Computed values

At the WC level, LiAg2BiCl6 (R3) shows a ΔEf of -1.1 eV atom⁻¹. At the HSE06+D3(BJ) level, As4Te2S (R-3m) shows a ΔEf of 0.0 eV atom⁻¹. At the WC level, Cs2AgAuTe2 (P-6m2) shows a ΔEf of -0.7 eV atom⁻¹. According to PBEsol, Pb3Mn5S8 (P3m1) (remark: not the ground state) has a ΔEf of -0.3 eV atom⁻¹. According to PBEsol, Mg5ZnS4TeSe (Pm) has a ΔEf of -1.2 eV atom⁻¹. At the HSE06 level, Ni3Pd2Al (C2/m) (remark: doubtful: it includes the strain energy of another functional's geometry) shows a ΔEf of -0.2 eV atom⁻¹. According to r2SCAN, Ag4Au5Pd (P2/m) has a ΔEf of -0.1 eV atom⁻¹. At the SevenNet-l3i5 (machine-learned potential) level, NaSr2Ca2B3N6 (Fmmm) shows a ΔEf of -1.1 eV atom⁻¹. At the LAK level, TaTiNi2 (P4/mmm) (remark: doubtful: it includes the strain energy of another functional's geometry) shows a ΔEf of -0.1 eV atom⁻¹. At the HSE06 level, TaNb2WSe8 (P-6m2) (remark: doubtful: it includes the strain energy of another functional's geometry) shows a ΔEf of -0.9 eV atom⁻¹. According to PBEsol, TiAl2Pt (P4/mmm) has a ΔEf of -0.8 eV atom⁻¹. According to PBEsol, Co2Ni7 (P-31m) has a ΔEf of 0.0 eV atom⁻¹.